Calculated properties

A nanosheet of Bi2Sb2Se2STe3 was studied in r²SCAN (remark: doubtful), where its electron affinity equals 4.56 eV.
Within r²SCAN, the (11-20) surface of Ga2NP (P3m1) (5.3 Å film) is found to have an electron affinity of 4.25 eV.